Calculated properties

rev-vdW-DF2 gives Al(CH3CH(CH2)CH3)2(iPr-amd) adsorbed on Al/Cu-terminated θ-CuAl2(101) (iPr-amd: N,N'-diisopropylacetamidinate) a smallest bond length between Al of the adsorbate and Cu of the surface of 2.51 Å, a shortest Al-Al bond length at the adsorbate/surface interface of 3.02 Å, a smallest bond length between C of the adsorbate and Al of the surface of 2.50 Å, a smallest bond length between N of the adsorbate and Al of the surface of 2.01 Å, a maximum Al-C bond length within the adsorbate of 2.02 Å and a longest C-C bond length in the adsorbate of 1.54 Å.
rev-vdW-DF2 predicts that Al(CH3CH(CH2)CH3)2Cp adsorbed on Al/Cu-terminated η2-CuAl(001) (axes b < c < a) (remark: an adsorbate's ring lies on the surface, and has nearly left its metal) has a smallest bond length between Al of the adsorbate and Cu of the surface of 2.49 Å, a shortest Al-Al bond length at the adsorbate/surface interface of 2.80 Å, a smallest bond length between C of the adsorbate and Al of the surface of 2.07 Å, a maximum Al-C bond length within the adsorbate of 2.15 Å and a longest C-C bond length in the adsorbate of 1.57 Å.